Simulation summary

We ran MS2 on tetragonal tetraberyllium boride (space group P4/nmm, No. 129) and found that its modulus of elasticity in shear (isotropic) is 154 GPa, its E (polycrystalline average) is 340 GPa, its Poisson's ratio (polycrystalline average) is 0.103, its elastic tensor component C$_{11}$ is 382 GPa, its elastic tensor component C$_{12}$ is -9.4 GPa and its elastic tensor component C$_{13}$ is 57.3 GPa. Experimentally, it has a shear modulus of 135 GPa (ceramic, contains BeO and BeB2 impurities and some porosity) and a Poisson's ratio of 0.094 (ceramic, 1.5% voids).
When cubic calcium difluoride is calculated with r2SCAN0, the formation energy is -4.3 eV atom⁻¹. When it is measured, the formation enthalpy is -1228 kJ/mol (298 K).